First-principles data

| Crystal | Symmetry | Case | Method | Remark | Largest single-site spin moment (m$_{max}$) [μ_B] |
|---|---|---|---|---|---|
| titanium(IV) oxide | - | (110) film, ~10 Å thick, outermost O replaced by S | LDA | - | 0.231 |
| (11$\bar{2}$0)-oriented NaCrSe$_2$ surface | R$\bar{3}$m | 5.7 Å thick | PBE | - | 2.976 |
| chromium oxide bromide | Pmmn | - | LDA | - | 2.397 |
| TiPBr | - | neutral vacancy on the bromine sublattice in a sheet, 36-atom supercell | r2SCAN | - | 0.089 |
| MnFe$_2$Co$_6$Si$_3$ | I4/mmm | - | PBE | - | 3.056 |
| CdCl2-type cobaltous chloride | R$\bar{3}$m | sheet, 3L | rev-vdW-DF2 | - | 2.482 |
| gallium monotelluride | - | neutral gallium-on-tellurium antisite in a sheet, 36-atom supercell | RPBE | - | 0.235 |
| VCrBr$_6$ | - | sheet | WC | - | 2.855 |
| monoclinic NaCo5O3F5 | Cm | - | r2SCAN | not the ground state | 2.535 |
| GdPd2P2 | I4/mmm | (100) surface, 6.2 Å film | r2SCAN | - | 7.187 |
| tolbachite (CuCl2) | C2/m | sheet, 1 layer | LDA | - | 0.000 |
| caesium manganese chloride | R3m | - | PBE | - | 4.706 |
| Li$_6$GeMoO$_8$ | P2 | fluorine-for-oxygen substitution (next to 5 Li and 1 Mo), 6.25% F doping | PBE | doubtful | 0.406 |
| Ba$_2$ZrTiO$_6$ | Fm$\bar{3}$m | neutral native zirconium interstitial, 30-atom supercell | r2SCAN | - | 0.373 |
| ScFeCl$_6$ | R3 | sheet, 2L | PBEsol | - | 3.807 |
| FeNiCl$_4$ | C2/m | - | rev-vdW-DF2 | - | 3.543 |